atomic N on NbSi2(10-12), Si termination, precovered by 3.9 Si per nm², 1.53 nm² cell | rev-vdW-DF2 (remark: the surface itself rearranges; the search may have missed a lower arrangement of the layer) | net Bader charge on the adsorbate -2.11 e | work function change on adsorption 0.01 eV | highest harmonic wavenumber of the adsorbate 856 cm-1
otherwise bare GaN(10-10) surface under −1.5% biaxial strain, reaction CH3* + H* → CH4(g) (recombinative desorption) at two bonded surface atoms (Ga-CH3 and N-H), 1.28 nm² cell | HSE06-D3(BJ)//r2SCAN+rVV10 (remark: not checked against measurements) | reaction energy (to the separated products) 1.79 eV | reaction energy (to the adsorbed products, before desorption) 1.48 eV | desorption energy of the gaseous product 0.31 eV
gaseous FeOCl2, name: dichlorooxoiron | binary-encounter-Bethe (BEB) theory on G0W0 levels//ωB97X-D3(BJ) (remark: not checked against measurements) | total electron-impact ionization cross section at 100 eV 11.0 Å² | total electron-impact ionization cross section at 200 eV 9.15 Å² | total electron-impact ionization cross section at 500 eV 5.66 Å² | total electron-impact ionization cross section at 1000 eV 3.52 Å²
Al/V co-substituted Pca2₁ ZrO2 (Al on 3.12% of cation sites, V on 3.12% of cation sites), stress-free, one quasi-random Zr30AlVO64 cell | GGA-PBEsol | mean static permittivity (at fixed strain) 30.5 | static permittivity along the long axis a (at fixed strain) 26.5 | static permittivity along b (at fixed strain) 32.3 | static permittivity along the polar axis c (at fixed strain) 32.8
cubic AuAl2 (purple plague) [Fm-3m], vacancy-mediated migration of Mo, on Al's site, paired with a vacancy of Al | optB86b-vdW on r2SCAN geometries (remark: not checked against measurements; may not be converged with the cell's size; a moment differs between the k-meshes) | solute-vacancy binding energy (positive if they attract) 1.23 eV
Si3N4 [P31c], α-Si3N4-type structure, in tension along [2-1-10], other stresses relaxed | r²SCAN | transverse strain (perpendicular to the load and to [01-10], at 15% tensile strain) -1.9 % | transverse strain (perpendicular to the load and to [01-10], at 17.5% tensile strain) -2.0 % | transverse strain (perpendicular to the load and to [01-10], at 18.4% tensile strain) -2.0 % | transverse strain (perpendicular to the load and to [01-10], at 18.8% tensile strain) -1.9 % | transverse strain (perpendicular to the load and to [01-10], at 19.1% tensile strain) -1.9 %
4H-silicon carbide [P6_3mc], Si on the C site complexed with a vanadium-for-Si substitution, 4H polytype, charge 0, Cs but nearly C3v symmetry, atom: the defect's Si, with 3 Si and 1 V as neighbours | r²SCAN | on-site force constant (stiffest axis, with all other atoms held) 23.4 eV/Å² | on-site force constant (middle axis, with all other atoms held) 22.5 eV/Å² | on-site force constant (softest axis, with all other atoms held) 22.2 eV/Å²
loss of one H atom from adsorbed CH3C(O)2CHC(CH)O to the Rh(100) surface, leaving CH3C(O)2CHC(C)O* and H* | rev-vdW-DF2 (remark: not checked against measurements) | reaction energy (each species adsorbed separately) -0.04 eV
bilayer of GaSe-type Ga2SeTe (Se-Ga-Ga-Te from the bottom) on ZrSe2 in AbC AbbA stacking, sites lettered from the bottom, anions in capitals, strained to a common lattice | DFT-LDA (remark: not checked against measurements; rough, as the gap is nearly or fully closed) | interlayer spacing between the facing atomic planes 2.857 Å | electrostatic potential step (vacuum above minus below) 527.8 mV | interlayer shear mode of rigid layers 18.8 cm-1 | interlayer breathing mode of rigid layers 30.9 cm-1
monoclinic zirconium dioxide [P2_1/c], Sr-for-Zr substitution complexed with the O vacancy, charge -1, spin 1/2, on the O site with 3 Zr at a mean 2.09 Å, about C1 symmetry, nucleus: O with 3 Zr at 2.07 to 2.15 Å, 2.15 Å from the atom with the most spin | DD-PBE0 on HSE06 geometries | isotropic ¹⁷O hyperfine coupling a -5.96 MHz | axial ¹⁷O hyperfine coupling b (A∥ = a + 2b) -2.38 MHz | net spin on the atom (in its Voronoi cell) 0.036 electrons
interstitial nitrogen just below the Al/Ru-terminated (110) surface of RuAl, the most weakly bound atom of an adsorbed layer of 5.3 N atoms/nm² (4 per cell), with the others left on the surface, most stable site 2.15 to 4.3 Å deep | rev-vdW-DF2 | largest displacement of a host atom (in the cell, from all its N atoms together) 0.34 Å | strain energy of the host lattice (in the cell, from all its N atoms together) 1.61 eV
the gas-phase dissociative ionization e⁻ + PMe2Ph → PMe2⁺ + Ph + 2 e⁻ | CCSD(T)//ωB97X-D3(BJ) (remark: not checked against measurements) | thermochemical threshold energy at 0 K 11.57 eV
aqueous oxidation of the Si-P bond of SiH2(OH)-PH2 (a cluster model of phosphorus-doped silicon) by peracetic acid with HF, 3 further explicit waters, etchant at 1 mol/L, its parts already together, multistep oxidation | r2SCAN-D4/SMD//B3LYP-D4 (remark: this method missed its lab check; a lower path may exist) | Gibbs energy barrier at 25 °C (largest rise from the reactants or any minimum reached first) 52.7 kJ/mol | log10 of the Eyring rate per bond in s⁻¹ (25 °C, 1 mol/L of preassociated etchant) 3.6
α-aluminum oxide [R-3c], Mo-for-Al substitution, net spin 2 μB at charge +1 and 3 μB at charge 0 | r²SCAN (remark: such values missed their lab check) | emission width at 0 K (electron capture at charge +1) 0.75 eV | emission width at 0 K (hole capture at charge 0) 0.73 eV
NO adlayer on the Si/Ti-terminated Ti5Si3(0001) surface, 1.44 nm² cell | rev-vdW-DF2 (remark: the program warned about an electronic state) | work function (6.9 per nm²) 6.10 eV | mean Bader charge per adsorbate (6.9 per nm²) -1.60 e
HfZrO4 (HZO) [P2_1], Ti-for-Hf substitution, an ordered alloy | DD-RSH-CAM | distance from the Ti atom to its nearest neighbour, O (charge -4) 2.15 Å | displacement of the Ti atom from the lattice site (charge -4) 0.52 Å